{"formula": "Ba2Rh2Pb", "sg": "Immm", "xc": "r²SCAN", "mean E_vac for a set of vacancies [eV]": 1.02}
{"formula": "Ba11Bi10", "sg": "Immm", "xc": "r2SCAN+rVV10", "mean E_vac for a set of vacancies [eV]": 0.83}